First-principles data

Crystal  Space group  Case  Functional  Remark  Result
Pb$_5$S$_3$Te$_2$  I$\bar{4}$m2, No. 119  -  DFT-PBE  doubtful  hole effective mass (harmonic mean over directions) 0.570 m0
Ga$_4$Al$_3$Sb$_7$ (gallium aluminum antimonide)  R3m, No. 160  -  DFT-r2SCAN  -  hole effective mass (harmonic mean over directions) 0.111 m0
MnI$_2$ (manganese iodide)  -  isolated sheet, at the lattice parameters of CrI$_2$  DFT-PBE  doubtful  hole effective mass (harmonic mean over directions) 0.515 m0
rock salt RbH  Fm$\bar{3}$m, No. 225  under biaxial strain of -0.75% in the (001) plane  DFT-r2SCAN  -  hole effective mass (harmonic mean over directions) 0.904 m0
hydrophilite (CaCl$_2$)  -  -  DFT-PBEsol  -  hole effective mass (harmonic mean over directions) 3.198 m0
Sn$_2$Pb$_2$SSe$_3$  Pm, No. 6  at p = 2 GPa  DFT (LDA)  -  hole effective mass (harmonic mean over directions) 0.218 m0
HfZr$_2$O$_6$ (hafnium zirconium oxide)  P$\bar{3}$m1, No. 164  at p = 4 GPa  GLLB-SC  -  hole effective mass (harmonic mean over directions) 0.831 m0
W$_4$Se$_7$Te  P3m1, No. 156  +3% (0001) biaxial strain, out-of-plane dimension fixed  PBE+D3(BJ)  -  hole effective mass (harmonic mean over directions) 0.937 m0; total energy per atom referenced to zero strain 24.14 meV per atom; avg. in-plane stress (+ = tension) 6.035 GPa